Formula	Symmetry	Theory	Total magnetic moment per atom [μB/atom]
Rb2KNp2O7	P21	DFT (r2SCAN)	0.00
Sc3PN	Cmcm	DFT (r2SCAN)	0.00